First-principles data

## CdZn₃O₄(11-20) surface (P3m1), 6.6 Å film
PBE+D3(BJ) results
remark: doubtful: it includes the strain energy of another functional's geometry
surface energy: 1.02 J/m²

## NiAl₄(110) surface (I4/m), 17.3 Å film
PBE results
surface energy: 0.77 J/m²